DFT results

| formula | system | functional | remark | result |
|---|---|---|---|---|
| Hf0.5Zr0.5O2 doped with 12.5% W (cation-site basis) in the polar orthorhombic Pca2_1 phase, with 6.25% cation vacancies (cation-site basis) as charge compensation | fully relaxed, one Zr14Hf12W4O64 special quasirandom structure (SQS), single-domain, x_1 along the long axis and x_3 along P, with P referenced to fluorite | DFT (LDA) | not checked against measurements; uncertain, as one strain is very soft | piezoelectric charge constant d31 -85.5 pm/V; piezoelectric charge constant d32 36.9 pm/V; piezoelectric charge constant d15 -76.6 pm/V; piezoelectric charge constant d24 -7.7 pm/V |
| amorphous Al2O3 bearing 7.2 OH groups per square nanometer | Cl atom (in Cl2Si; bonded to Si; one of 2 alike) of reacted SiCl2 (turned into Cl2HOSi (with OH from the slab, on Al)), θ = 0.90 nm⁻² | HSE06 ΔSCF on r2SCAN+rVV10 geometries | its lab check passed, but had no case like this; one small patch, and a learned potential made the glass; the surface is metastable, as it has a lower form; other products may be lower | Cl 2p3/2 binding energy (referenced to the vacuum level of the adsorbate-free surface, calibrated to one measured line) 204.23 eV |
| Si | As_Si-Pt_Si complex, charge 0, spin 1/2, about Cs symmetry, nucleus: Si with 1 Pt at 2.31 Å and 3 Si at 2.33 to 2.39 Å, 2.31 Å from the atom with the most spin | DFT-HSE06 | rough, as it's sensitive to the k-mesh; the isotropic part lacks core polarization | ²⁹Si A-tensor principal component of least magnitude 15.1 MHz; ²⁹Si A-tensor principal component of second-largest magnitude 15.3 MHz; largest-magnitude principal value of the ²⁹Si hyperfine tensor 16.0 MHz |
| H-covered 4H-SiC(000-1) | reaction Al(CH3)3(g) + H* → Al(CH3)2* + CH4(g) (exchange with a surface group; the two bonds swap partners) at a surface C atom, 0.98 nm² cell | HSE06-D3(BJ)//r2SCAN+rVV10 | not checked against measurements | forward barrier from the adsorbed state 1.36 eV; ΔETS (vs. separated reactants) 0.77 eV; reverse activation energy relative to the adsorbed products 1.81 eV; overall activation energy (maximum energy increase from any state to any later state, including desorption) 1.36 eV |
| δ-ZnCl2(100) | reaction Zn(C2H5)* + Cl* + C2H6(g) → Zn(C2H5)2* + HCl(g) at a top Zn atom (originally bonded to 4 Cl), 1.82 nm² cell | RPBE//r2SCAN+rVV10 | not checked against measurements; a state may be metastable | reaction energy for uptake of the ligand 2.19 eV |
| polar o-phase of ZrO2 (Pca2₁) | (111) thin film, +2% biaxial misfit strain, collective polarization reversal passing through the tetragonal structure | r2SCAN+rVV10 | - | VTS per cation 34.50 Å^3; theoretical electronic band gap (at the transition state) 4.62 eV |
| HfO2:(Sc,Nb) in the polar Pca2₁ phase, on 6.25% and 6.25% of cation sites respectively | unstressed, one Hf28Sc2Nb2O64 SQS, uniform polarization inversion, polar → tetragonal → reversed polar | HSE06 on r2SCAN+rVV10 geometries | - | theoretical electronic band gap (at the transition state) 4.86 eV |
| low-density amorphous InGaZnO4 (5.53 g/cm³) | O atom (bonded to 2 In and 1 Zn; 3.04 Å from the defect) (the higher in coupling of 2 such) at an O vacancy holding one H (charge +1; as H on metal; the missing O was bonded to 3 In and 1 Zn; nearest metals In at 1.8 Å, In at 2.5 Å, In at 2.8 Å, In at 2.9 Å and Zn at 3.0 Å) | HSE06 on r2SCAN geometries | such values missed their lab check; a learned potential made the glass | ¹⁷O quadrupole coupling constant (C_Q) 6.09 MHz |